{"formula": "Hf4InC2As", "sg": "P-6m2", "case": "(11-20) surface, 8.3 Å film", "xc": "DFT-r2SCAN", "DOS near E_F (about ±0.2 eV) [states/eV per atom]": 0.432}
{"formula": "iridium phosphide (IrP2)", "sg": "P2_1/c", "xc": "DFT-r2SCAN", "onset energy of strong light absorption (abs. coeff. 10/μm) [eV]": 2.011, "reflectance at 589 nm [%]": 42.33, "index of refraction n for 589 nm light": 4.643, "extinction coefficient κ (λ = 589 nm)": 0.604, "index of refraction n for 193 nm light": 2.143, "extinction coefficient κ (λ = 193 nm)": 2.606}
{"formula": "Pt7Pd2 intermetallic", "sg": "P-31m", "case": "(0001) surface plane, 13.5 Å film", "xc": "WC", "remark": "doubtful: it includes the strain energy of another functional's geometry", "γ_surf [J/m²]": 1.75}
{"formula": "Y5Ru4Ni intermetallic", "sg": "P4/mmm", "case": "(101) surface plane, 13.2 Å film", "xc": "r²SCAN+rVV10", "γ_surf [J/m²]": 2.17}
{"formula": "In3Sn", "sg": "I4/mmm", "xc": "MACE-MPA-0 (machine-learned potential)", "remark": "doubtful: it relaxed to a cell whose proportions differ from the given one's by over 8%", "bulk modulus B_0 [GPa]": 33}
{"formula": "ScCo4Sb2", "sg": "P42/mnm", "case": "Lu substituting for Sc, 1 in 4", "xc": "DFT-r2SCAN", "DOS near E_F (about ±0.4 eV) [states/eV per atom]": 0.633, "spin polarisation of the electronic states near the Fermi level [%]": -52.09, "total magnetic moment per cell [μB]": 24.47, "largest local spin magnetic moment μ_spin [μB]": 1.660}
{"formula": "ZrP2O6F2", "case": "neutral P vacancy defect (Vac_P) in a sheet, 33-atom cell", "xc": "DFT-HSE06", "calculated largest E_g near the Fermi energy [eV]": 2.619, "calculated energy of the lowest unoccupied state relative to the highest occupied state [eV]": 2.619, "total magnetic moment per cell [μB]": 1, "largest local spin magnetic moment μ_spin [μB]": 0.399}
{"formula": "Mg3Y3IrCuZn", "sg": "P3", "case": "neutral interstitial O atom (O_i), 27-atom cell, from the pure elements", "xc": "DFT-r2SCAN", "formation enthalpy [eV]": -4.65}
{"formula": "Ta4MoS3Se7", "sg": "Cm", "case": "I at the S position (I_S) (site 3 of 3), 1 in 9", "xc": "r²SCAN+D3(BJ)", "lattice parameter a [Å]": 5.869, "b lattice parameter [Å]": 3.388, "cell parameter along the c axis [Å]": 32.06, "average distance from the dopant site to its 3 nearest neighbors [Å]": 2.829, "relative variation of the volume per atom [%]": 1.652}
{"formula": "YRh2PdGa4 intermetallic", "sg": "R-3m", "xc": "DFT-PBEsol", "volume per atom [A^3/atom]": 16.2}
{"formula": "HfGeSi2O8 (100) surface", "sg": "Cmm2", "case": "9.2 Å film", "xc": "HISS", "remark": "doubtful: it includes the strain energy of another functional's geometry", "γ_surf [J/m²]": 1.25}
{"formula": "YAgS2", "sg": "P2/m", "case": "(100) surface, 6.5 Å film", "xc": "N12", "conduction band minimum below the vacuum level [eV]": 2.70}
{"formula": "ilmenite-type MgGeO3", "sg": "R-3", "case": "P substituting for O, 1 in 24", "xc": "DFT-PBEsol", "total magnetic moment per cell [μB]": 1, "largest local spin magnetic moment μ_spin [μB]": 0.390}
{"formula": "strontium zirconium iron oxide (Sr3ZrFe2O9)", "sg": "P-3m1", "case": "neutral Fe vacancy defect (Vac_Fe), 45-atom cell, from the pure elements", "xc": "r²SCAN+rVV10", "remark": "doubtful: it includes the strain energy of another functional's geometry", "formation enthalpy [eV]": 7.27}
{"formula": "tantalum niobium vanadium carbide (Ta3Nb2VC6)", "sg": "C2/m", "case": "(010) surface plane, 9.3 Å film", "xc": "BEEF-vdW", "DOS near E_F (about ±0.2 eV) [states/eV per atom]": 0.428}
{"formula": "CaMg6In4 intermetallic", "sg": "P-6m2", "xc": "DFT (LDA)", "DOS near E_F (about ±0.4 eV) [states/eV per atom]": 0.366}
{"formula": "rock-salt ScS", "case": "Co at the Sc position (Co_Sc), 1 in 16", "xc": "DFT-PBEsol", "remark": "doubtful: two programs disagree under PBEsol", "ΔE_sub [eV]": 2.36}
{"formula": "rubidium thallium iodide (RbTlI2)", "sg": "R-3m", "case": "(10-10) surface plane, 8.7 Å film", "xc": "optB86b-vdW", "conduction band minimum below the vacuum level [eV]": 2.89}
{"formula": "bismuth vanadium oxide (Bi4V2O11)", "sg": "P-1", "case": "Zr at the Bi position (Zr_Bi) (site 2 of 2), 1 in 8", "xc": "r²SCAN+rVV10", "total magnetic moment per cell [μB]": 1, "largest local spin magnetic moment μ_spin [μB]": 0.622}
{"formula": "Au2Al intermetallic", "sg": "I4_1/amd", "case": "(001) surface plane, 11.4 Å film", "xc": "v2-sregTM", "DOS near E_F (about ±0.2 eV) [states/eV per atom]": 0.284}
{"formula": "scandium manganese gallium carbide (Sc2Mn2Ga2C)", "sg": "C2/m", "case": "(010) surface plane, 8.2 Å film", "xc": "DFT-PBEsol", "γ_surf [J/m²]": 2.13}
{"formula": "lanthanum palladium gallium silicide (LaPdGa2Si)", "sg": "C2", "case": "In at the Si position (In_Si), 1 in 5", "xc": "optB88-vdW", "DOS near E_F (about ±0.4 eV) [states/eV per atom]": 0.331}
{"formula": "Hf2ZrNi2Pd2As4", "sg": "Fmm2", "xc": "r²SCAN+rVV10", "volume per atom [A^3/atom]": 18.5}
{"formula": "CaMg2AsBi", "sg": "P3m1", "case": "Sn at the Bi position (Sn_Bi), 1 in 9", "xc": "DFT-r2SCAN", "lattice parameter a [Å]": 4.532, "cell parameter along the c axis [Å]": 7.458, "average distance from the dopant site to its 7 nearest neighbors [Å]": 2.981, "relative variation of the volume per atom [%]": -0.233}
{"formula": "Hf2SeTe3", "sg": "Pm", "case": "ultrathin sheet, 2 layers", "xc": "HSE06+D3(BJ)", "remark": "doubtful", "calculated direct band gap [eV]": 0.269}
{"formula": "PdAuAg intermetallic", "case": "slab model of the (100) surface, about 9 Å thick (on the ordered crystal's own axes), with Cd for the outermost Ag", "xc": "rev-vdW-DF2", "DOS near E_F (about ±0.2 eV) [states/eV per atom]": 0.401}
{"formula": "Ti2Cl3I3", "sg": "Amm2", "case": "Pb substituting for Ti, 1 in 8", "xc": "rVV10", "DOS near E_F (about ±0.4 eV) [states/eV per atom]": 0.718, "spin polarisation of the electronic states near the Fermi level [%]": 26.65, "total magnetic moment per cell [μB]": 1.993, "largest local spin magnetic moment μ_spin [μB]": 0.848}
{"formula": "Sc4CSn2 (001) surface", "sg": "I4/mmm", "case": "7.4 Å film", "xc": "r²SCAN+D3(BJ)-ATM", "γ_surf [J/m²]": 0.80}
{"formula": "Sn2SSe3", "sg": "P-1", "case": "ultrathin sheet, 1 layer", "xc": "PET-OMat-S+D3(BJ) (machine-learned potential)", "enthalpy of formation [eV atom⁻¹]": -0.33}
{"formula": "calcium vanadium germanide (CaVGe3)", "sg": "P6_3/mmc", "case": "(11-20) surface plane, 6.1 Å film", "xc": "DFT-HSE06", "calculated energy band gap [eV]": 0.00}
{"formula": "yttrium tantalum carbide (Y2Ta2C3)", "sg": "C2/m", "xc": "r²SCAN+D3(BJ)", "remark": "doubtful: it includes the strain energy of another functional's geometry", "enthalpy of formation [eV atom⁻¹]": -0.67}
{"formula": "Li2TlI3", "sg": "P-4m2", "case": "neutral I interstitial, 48-atom cell, from the pure elements", "xc": "DFT-PBEsol", "formation enthalpy [eV]": 0.75}